When NaLi2CaF5 in Pmm2 is calculated with DFT-r2SCAN, the formation energy is -3.40 eV per atom.
When LiNbTeO5 in No. 4 is calculated with DFT-r2SCAN, the formation energy is -2.14 eV per atom.
We ran r2SCAN+rVV10 on Bi2SnSe4 in No. 160 and found that its formation energy is -0.41 eV per atom.
When La2RhN3 in Immm is calculated with r2SCAN+rVV10, the formation energy is -1.16 eV per atom.
We ran r2SCAN+rVV10 on ZnI2 in P-4m2 and found that its formation energy is -0.67 eV per atom. When ZnI2 (I41/acd) is measured, the formation enthalpy is -50.5 kcal/mol (298 K).
We ran rev-vdW-DF2 on lead bromide iodide in No. 31 and found that its formation energy is -0.74 eV per atom.
When SrCaSi in Pnma is calculated with DFT-HSE06, the formation energy is -0.48 eV per atom.
When cesium zirconium iodide in No. 186 is calculated with r2SCAN+rVV10, the formation energy is -1.46 eV per atom.